First-principles data

We ran optB88-vdW//rev-vdW-DF2 on Si$_{2}$H$_{6}$ on δ-Ni$_{2}$Si(100) in the b < a < c setting, Ni-terminated, precovered with CO (5.7 nm⁻²) (periodic surface cell of 1.05 square nanometres) (remark: the same calculation in rev-vdW-DF2 missed its lab check on clean surfaces; an adsorbate has partly split; it may split as it lands) and found that its adsorption energy, with more negative values meaning stronger binding is -1.43 eV and its weakening of adsorption relative to the clean surface (positive if weaker) is 1.27 eV.
We ran r2SCAN+rVV10 on PH$_{3}$ on the Si(100)-(2×1):Br surface, one Br on every dimer atom (not dissociated, surface concentration 0.85E14 cm-2) (remark: not checked against measurements) and found that its E$_{ad}$ (negative values indicate attraction to the surface) is -0.17 eV.
When Al(C$_{2}$H$_{5}$)Br$_{2}$/D0_23-ZrAl$_{3}$(110) (Al-terminated) is calculated with rev-vdW-DF2 (remark: this method missed its lab check), the adsorption energy, with more negative values meaning stronger binding is -2.10 eV and the formation energy relative to Al(s), HBr(g), CH$_{4}$(g) and H$_{2}$(g) is -2.84 eV.
When CO adsorbed on OH-terminated amorphous Ta$_{2}$O$_{5}$ (4.7 OH nm⁻²) (not dissociated, surface concentration 0.79E14 cm-2) is calculated with ωB97M-V//r2SCAN+rVV10 (remark: not checked against measurements; one small patch, and a learned potential made the glass; the surface is metastable, as it has a lower form), the E$_{ad}$ (negative values indicate attraction to the surface) is -0.35 eV.
We ran optB88-vdW//rev-vdW-DF2 on SiH3Cl adsorbed on Si-terminated C54-TiSi2(111) precovered with 4.4 CH3CH(CH3)O per nm² (1.36 nm² cell) (remark: the same calculation in rev-vdW-DF2 missed its lab check on clean surfaces; the surface itself rearranges; the layer rearranges into a lower form than its reference; an adsorbed state may be short-lived; the search may have missed a lower arrangement of the layer) and found that its adsorption energy, with more negative values meaning stronger binding is -0.32 eV.
When HCOOH adsorbed on the Ru(10-15) surface precovered with 8.9 × 10^14 O atoms/cm² (periodic surface cell of 1.35 square nanometres) is calculated with rev-vdW-DF2 (remark: this method missed its lab check on clean surfaces; the search may have missed a lower arrangement of the layer), the adsorption energy, with more negative values meaning stronger binding is -0.97 eV.
We ran RPBE//rev-vdW-DF2 on Ir(acac)(CO)2 adsorbed on Ir(111) precovered with 5.0 C2H5 per nm² (1.61 nm² cell, acac: acetylacetonate) (remark: the same calculation in rev-vdW-DF2 missed its lab check on clean surfaces) and found that its adsorption energy, with more negative values meaning stronger binding is 1.73 eV and its weakening of adsorption relative to the clean surface (positive if weaker) is 2.70 eV.
When Rh(EtCp)(chd) adsorbed on Rh(211) precovered with 7.3 CO per nm² (1.78 nm² cell, chd: 1,3-cyclohexadiene) is calculated with RPBE//rev-vdW-DF2 (remark: the same calculation in rev-vdW-DF2 missed its lab check on clean surfaces), the adsorption energy, with more negative values meaning stronger binding is 0.96 eV.
We ran RPBE-D3//r2SCAN+rVV10 on hexafluoroacetylacetone (enol) adsorbed on fluorinated rutile TiO2(110), with 5.2 terminal F and 5.2 bridging F per nm² (not dissociated, surface concentration 0.87E14 cm-2) (remark: not checked against measurements; depends on the slab's thickness; the surface is metastable, as it has a lower form) and found that its E$_{ad}$ (negative values indicate attraction to the surface) is -0.36 eV.
When atomic iodine adsorbed on the Si-terminated (110) surface of Mo$_{3}$Si with 17.7 preadsorbed molybdenum atoms per nm² (periodic surface cell of 1.35 square nanometres) is calculated with RPBE//rev-vdW-DF2 (remark: the same calculation in rev-vdW-DF2 missed its lab check on clean surfaces), the adsorption energy, with more negative values meaning stronger binding is -3.85 eV and the weakening of adsorption relative to the clean surface (positive if weaker) is -1.83 eV.
When RuCp2 adsorbed on bare TiC(100) (coverage 0.82 per nm², intact) is calculated with rev-vdW-DF2 (remark: the same calculation in r2SCAN+rVV10 missed its lab check), the E$_{ad}$ (negative values indicate attraction to the surface) is -0.55 eV.
We ran optB88-vdW//rev-vdW-DF2 on AlCl3 adsorbed on Al/Rh-terminated RhAl(110) precovered with 11.9 F per nm² (1.01 nm² cell) (remark: the same calculation in rev-vdW-DF2 missed its lab check on clean surfaces; the surface itself rearranges; the layer rearranges into a lower form than its reference; an adsorbed state may be short-lived; it may split as it lands; may include a further rebuilding of the surface) and found that its adsorption energy, with more negative values meaning stronger binding is -1.76 eV.
When NO on amorphous HfO$_{2}$ bearing 6.7 nm⁻² F (not dissociated, surface concentration 0.84E14 cm-2) is calculated with rev-vdW-DF2//r2SCAN+rVV10 (remark: not checked against measurements; one small patch, and a learned potential made the glass; the surface is metastable, as it has a lower form), the E$_{ad}$ (negative values indicate attraction to the surface) is -0.47 eV.
We ran HSE06-D3//r2SCAN+rVV10 on WCl5 adsorbed on hydroxylated bixbyite Y2O3(111), with 3.1 bridging OH per nm² (coverage 0.52 per nm², intact) (remark: not checked against measurements; at best metastable, as a reacted form is lower in r2SCAN+rVV10; a bond of the surface opens) and found that its E$_{ad}$ (negative values indicate attraction to the surface) is -4.45 eV.
When SiMe3(NMe2) adsorbed on α-cristobalite SiO2(101) with 4.9 Si-H per nm² (not dissociated, surface concentration 0.61E14 cm-2) is calculated with rev-vdW-DF2//r2SCAN+rVV10 (remark: not checked against measurements), the E$_{ad}$ (negative values indicate attraction to the surface) is -0.39 eV.
When H2 adsorbed on Si-terminated IrSi(011) (axes b < a < c) precovered with 8.9 Cl per nm² (1.57 nm² cell) is calculated with r2SCAN+rVV10//rev-vdW-DF2 (remark: the same calculation in rev-vdW-DF2 missed its lab check on clean surfaces), the adsorption energy, with more negative values meaning stronger binding is -0.26 eV.